Q: What does HSE06 give for ZrTa2Al4(101) (I4/mmm, No. 139) (4.2 Å film)?
A: The density of states N(E) averaged over approximately E_F ± 0.2 eV is 0.655 states/eV per atom.

Q: What does r²SCAN+SOC give for TiTaMoRh (F-43m, No. 216)?
A: The density of states N(E) averaged over approximately E_F ± 0.2 eV is 0.434 states/eV per atom and the average Fermi velocity is 3.348 10⁵ m/s.

Task: estimate the HISS result for Mg4PdZn2 (R-3m, No. 166).
Answer: density of states N(E) averaged over approximately E_F ± 0.2 eV 0.262 states/eV per atom

Task: estimate the HSE06 result for trinickel aluminide (Ni3Al) (Pmmn, No. 59).
Answer: density of states N(E) averaged over approximately E_F ± 0.2 eV 0.524 states/eV per atom

Q: What does rev-vdW-DF2 give for a 2D sheet of Hf3TaSe8 (P2/m, No. 10) (2 layers)?
A: The density of states N(E) averaged over approximately E_F ± 0.2 eV is 0.293 states/eV per atom.

Q: What does HSE06 give for a slab cut parallel to the (100) plane of Ca2Ni2Ge (about 9 Å thick (on the ordered crystal's own axes)) (remark: doubtful)?
A: The density of states N(E) averaged over approximately E_F ± 0.2 eV is 0.456 states/eV per atom.

Task: estimate the r2SCAN result for Cr3Ru (P4/mmm, No. 123) (remark: doubtful).
Answer: density of states N(E) averaged over approximately E_F ± 0.2 eV 0.890 states/eV per atom, average Fermi velocity 2.153 10⁵ m/s, spin polarization near the Fermi level 77.07 % and maximum spin magnetic moment on a single atom 2.377 Bohr magnetons

Q: What does HSE12s give for a sheet of Ta2AgF12 (P-1) (1 layer)?
A: The density of states N(E) averaged over approximately E_F ± 0.2 eV is 0.375 states/eV per atom.

Q: What does PBEsol give for the (11-20) surface of Ni3Au2CuSn6 (P-31m) (3.5 Å film) (remark: doubtful)?
A: The density of states N(E) averaged over approximately E_F ± 0.2 eV is 0.670 states/eV per atom.

Q: What does HISS give for PdAg3 (P6_3/mmc, No. 194)?
A: The density of states N(E) averaged over approximately E_F ± 0.2 eV is 0.219 states/eV per atom.

Q: What does r2SCAN give for FeRh2Ge (I4/mmm)?
A: The density of states N(E) averaged over approximately E_F ± 0.2 eV is 0.294 states/eV per atom, the average Fermi velocity is 5.967 10⁵ m/s, the spin polarization near the Fermi level is -14.52 %, the Voigt–Reuss–Hill shear modulus is 80.10 GPa, the VRH Young's modulus is 214.4 GPa and the elastic stiffness constant C11 is 287.5 GPa.

Q: What does PBEsol give for NiAl2(100) (I4/mmm, No. 139) (4.0 Å film)?
A: The density of states N(E) averaged over approximately E_F ± 0.2 eV is 0.640 states/eV per atom.